DFT results

crystal & space group & case & functional & one-dimensional root-mean-square displacement of tin at 0 K (HSE06) [Å] & one-dimensional root-mean-square displacement of tin at 298 K (HSE06) [Å] \\
\hline
tetragonal intermetallic Ta2Os4ZnSn & P4/mmm, tetragonal & element: Sn & harmonic phonons in HSE06 (as a correction to r2SCAN's) & 0.0291 & 0.052 \\
tetragonal intermetallic Ta2Ru4ZnSn & I41/amd, tetragonal & element: Sn & harmonic phonons in HSE06 (as a correction to r2SCAN's) & 0.0296 & 0.053 \\